We ran PET-OMAD-S (machine-learned potential) on a neutral Pt-on-Cu antisite defect (Pt(Cu)) in L1₁-ordered PtCu (32-atom cell, Pt-rich growth conditions) and found that its energy of formation is -0.01 eV.
We ran PBE on a neutral Ge vacancy defect (Vac(Ge)) in Ge3Si3N8 (P-6, No. 174) (28-atom simulation cell, with respect to the elemental phases) (remark: doubtful: it includes the strain energy of another functional's geometry) and found that its energy of formation is 8.19 eV.
When a neutral H interstitial defect (H(i)) in Ge2STe (Cm, No. 8) (36-atom simulation cell, with respect to the elemental phases) is calculated with PBE, the energy of formation is 1.24 eV.
We ran PET-MAD-S 1.6 (machine-learned potential) on a neutral Se vacancy defect (Vac(Se)) in SnGeSSe (R3m, No. 160) (28-atom simulation cell, with respect to the elemental phases) (remark: doubtful: it relaxed to a cell whose proportions differ from the given one's by over 8%) and found that its energy of formation is 2.23 eV.